Computed values

When an atomically thin sheet of C3NH5Br is calculated with r2SCAN meta-GGA, the conduction band minimum below the vacuum level is 2.56 eV.
When an atomically thin sheet of cadmium dichloride (CdCl2) is calculated with DFT (PBEsol), the conduction band minimum below the vacuum level is 3.91 eV.
We ran HSE06 hybrid DFT on an atomically thin sheet of Cd4Se3Te (remark: doubtful) and found that its conduction band minimum below the vacuum level is 4.50 eV.
When an atomically thin sheet of Pt3S2Te2Se2 is calculated with DFT (PBEsol), the conduction band minimum below the vacuum level is 4.38 eV.
We ran r2SCAN meta-GGA on an atomically thin sheet of Ti2ZrHfSe8 (uniaxial strain of +1% in the sheet plane, transverse to the shortest primitive vector) and found that its conduction band minimum below the vacuum level is 5.41 eV.
When an atomically thin sheet of Sn2HfS6 (in-plane εxx = εyy = +4.8%) is calculated with HSE06@PBE, the conduction band minimum below the vacuum level is 5.54 eV.
When an atomically thin sheet of AlScCl6 (in-plane εxx = εyy = +0.75%) is calculated with SCAN, the conduction band minimum below the vacuum level is 4.09 eV.
When an atomically thin sheet of SnCdSeTe is calculated with DFT-LDA (remark: doubtful), the conduction band minimum below the vacuum level is 4.57 eV.
When an atomically thin sheet of Sn2SeTe is calculated with DFT (PBEsol), the conduction band minimum below the vacuum level is 3.53 eV.
When a sheet of GeSb2Te4 (+2% uniaxial strain along a shortest lattice vector) is calculated with r2SCAN meta-GGA (remark: doubtful), the conduction band minimum below the vacuum level is 4.79 eV.
We ran DFT (PBEsol) on a sheet of SnS2 and found that its conduction band minimum below the vacuum level is 5.21 eV.
We ran DFT (PBEsol) on an atomically thin sheet of B2NAs and found that its conduction band minimum below the vacuum level is 4.04 eV.